1. α-cristobalite SiO$_2$(101) surface with 4.9 OCH$_3$ groups per nm², etch step (*O)3Si(OCH3) + HCl(g) → (*O)2SiCl(OCH3) + *OH (HCl breaking the Si-O back bond), 1.63 nm² cell: r2SCAN+rVV10 change Δp in the outward component of the cell's electric dipole moment from the starting surface to the final state with products adsorbed 0.01 e Å
2. pristine GaAs(110), etch step (*AsH)(*F)GaF2 → the surface without it + GaF3(g) (GaF3 leaving; once the site has reacted with 3 HF), 1.35 nm² cell: r2SCAN+rVV10 (remark: it's only for a move to another site; the saddle may be that of another motion) difference in outward supercell dipole between the transition state and the starting surface (TS minus surface) -0.08 e Å
3. hydroxylated MgO(111) with 13.1 bridging OH per nm², etch step *Mg + *OH + HCl(g) + H2O(g) → *Mg-Cl + H2O(g) + H2O(g) (HCl turning OH into H2O, with H2O as the proton's relay), 0.91 nm² cell: r2SCAN+rVV10 (remark: the saddle covers only a later part of the step; the saddle may be that of another motion) difference in outward supercell dipole between the transition state and the starting surface (TS minus surface) -1.26 e Å
4. β-Si$_3$N$_4$(0001) with a mixed termination of 6.0 OH nm⁻² and 6.0 NH nm⁻², etch step (*N)2(*NH)Si(OH) + HF(g) + H2O(g) → (*N)2(*NH)SiF + H2O(g) + H2O(g) (HF replacing OH, with H2O as the proton's relay), 1.50 nm² cell: r2SCAN+rVV10 (remark: the surface is metastable, as it has a lower form) shift in the out-of-plane dipole per cell relative to the pre-step surface (positive toward vacuum, after reaction and loss of any volatile product) 0.04 e Å
5. bare (111) surface of cubic bixbyite In$_2$O$_3$, etch step *OH + *OH → *O + H2O(g) (H2O forming from OH and a neighbouring OH; once the site has reacted with 2 HBr), 1.78 nm² cell: r2SCAN+rVV10 difference in outward supercell dipole between the transition state and the starting surface (TS minus surface) -0.14 e Å, position of the slab's highest occupied electronic level after the step and loss of any gaseous product (vacuum level set to zero) -6.87 eV, lowest unoccupied orbital energy ε$_{LUMO}$ of the slab relative to E$_{vac}$ (post-step, any volatile product removed) -5.48 eV, shift in the out-of-plane dipole per cell relative to the pre-step surface (positive toward vacuum, after reaction and loss of any volatile product) -0.42 e Å
6. clean (11$\bar{2}$0)-oriented AlN surface, reaction Ga(C2H5)3(g) → Ga(C2H5)2* + C2H5* (dissociative adsorption; Ga(C2H5)2 goes to the N atom and C2H5 to the Al atom) at two bonded surface atoms (bare Al and bare N), 1.07 nm² cell: r2SCAN+rVV10 transition-state shift in the cell's outward dipole with respect to the surface before the reaction step 0.42 e Å, surface-normal dipole change per cell (outward positive), from the surface before the step to the adsorbed products 0.40 e Å
7. (100) silicon with a 2×1 dimer reconstruction and every dimer atom singly I-terminated, etch step (*Si)2(*SiI)SiI + Cl2(g) → (*Si)2SiICl + *SiICl (Cl2 breaking the Si-Si dimer bond), 1.18 nm² cell: r2SCAN+rVV10 (remark: includes the strain of a crowded layer) change Δp in the outward component of the cell's electric dipole moment from the starting surface to the final state with products adsorbed 0.02 e Å
8. diamond(111) with one H on each top C atom, etch step (*C)3CH + CH3(g) → (*C)3C• + CH4(g) (CH3• taking H), 0.88 nm² cell: r2SCAN+rVV10 difference in outward supercell dipole between the transition state and the starting surface (TS minus surface) -0.08 e Å, shift in the out-of-plane dipole per cell relative to the pre-step surface (positive toward vacuum, after reaction and loss of any volatile product) -0.06 e Å